- Zr3Ti3Sn2 in Pm: PBEsol atomic volume 19.7 Å³ per atom
- Cu5AuAg2In6Sn2 in Fmm2: r²SCAN atomic volume 19.1 Å³ per atom
- Cu2HgGeS3Se in Cm: PBEsol atomic volume 20.2 Å³ per atom
- Sc2Se in I4/mmm, no. 139: r²SCAN atomic volume 19.4 Å³ per atom
- Pt3Li in R-3m, no. 166: r²SCAN atomic volume 14.3 Å³ per atom
- Fe2Co3Ga in P-3m1, no. 164: r²SCAN atomic volume 11.4 Å³ per atom
- Sr3Pd3Ga2Sn in Amm2: r²SCAN (remark: doubtful: the cells may differ in a second way, such as a distortion that only some of them made, so their differences needn't come from the stated change) atomic volume 23.5 Å³ per atom
- YRu4As2P10 in P1, no. 1: r²SCAN atomic volume 15.8 Å³ per atom
- digallium pentatelluride in P-1, no. 2: r²SCAN+D3(BJ) atomic volume 32.1 Å³ per atom
- Li3AsSSe3 in Cm, no. 8: PET-OMAD-S (machine-learned potential) atomic volume 22.5 Å³ per atom
- AlB3As4 in R3m, no. 160: PBEsol atomic volume 15.6 Å³ per atom
- La3ScAs4Te4 in Pm, no. 6: MACE-MPA-0 (machine-learned potential) atomic volume 27.5 Å³ per atom
- HgGa4As4S in R3m, no. 160: r²SCAN atomic volume 23.3 Å³ per atom
- MgBiO3 in R-3: r²SCAN atomic volume 13.5 Å³ per atom
- NaCd2InS4 in I-42m, no. 121: PET-OMAD-S (machine-learned potential) atomic volume 25.6 Å³ per atom
- BaSrAg8Zn2 in P-6m2, no. 187: PBEsol atomic volume 20.8 Å³ per atom
- HfRuFeGa in F-43m, no. 216: SevenNet-l3i5 (machine-learned potential) atomic volume 14.7 Å³ per atom
- Nb5VCoRh in Pmm2, no. 25: PET-OMat-S (machine-learned potential) atomic volume 16.3 Å³ per atom
- RuAl2 in I4/mmm, no. 139: BEEF-vdW atomic volume 14.0 Å³ per atom
- VZn3Ga3 in R-3m: GAM atomic volume 16.4 Å³ per atom
- BaCaZn in P4/nmm, no. 129: r²SCAN atomic volume 36.3 Å³ per atom
- Cr2Pd3Pt3 in Fmmm: r²SCAN atomic volume 14.7 Å³ per atom
- TaAlCu4 in F-43m, no. 216: PET-OMat-S (machine-learned potential) atomic volume 13.4 Å³ per atom
- Hg2MgBe2Se3Te2 in Cm, no. 8: rSCAN atomic volume 25.7 Å³ per atom